Calculated properties

LDA run on hexagonal Au5Si (space group P-62m, no. 189) finished: density of states within about 0.2 eV of the Fermi level = 0.348 states/eV per atom
r2SCAN run on tetragonal LuZnGa3 (space group I4mm, no. 107) finished: density of states within about 0.2 eV of the Fermi level = 0.206 states/eV per atom, Drude plasma energy (mean over directions) = 4.711 eV, Drude plasma energy (in the basal plane) = 5.289 eV, resistivity times mean free path, ρλ (mean over directions) = 20.23 10⁻¹⁶ Ω m², resistivity times mean free path, ρλ (in the basal plane) = 16.87 10⁻¹⁶ Ω m², resistivity times mean free path, ρλ (along c) = 33.66 10⁻¹⁶ Ω m²
BEEF-vdW run on NaBaZr2O6 (space group P4/mmm), on the lattice of NaBaNb2O6 finished: density of states within about 0.2 eV of the Fermi level = 0.642 states/eV per atom
PBEsol run on tetragonal CuAuZnGeTe4 (space group I-4, no. 82) finished: density of states within about 0.2 eV of the Fermi level = 0.122 states/eV per atom
r2SCAN+rVV10 run on hexagonal GeHgSeTe (space group P-6m2, no. 187) finished: density of states within about 0.2 eV of the Fermi level = 0.078 states/eV per atom
r2SCAN+SOC run on tetragonal BaGa4Si3 (space group P4/mmm, no. 123) finished: density of states within about 0.2 eV of the Fermi level = 0.279 states/eV per atom
LDA run on rhombohedral ordered AgGaS0.5Se1.5 (space group R3m, no. 160) finished: density of states within about 0.2 eV of the Fermi level = 0.598 states/eV per atom
HISS+SOC run on orthorhombic ordered Ta1.5Nb0.5WAg (space group Pmm2, no. 25) finished: density of states within about 0.2 eV of the Fermi level = 0.575 states/eV per atom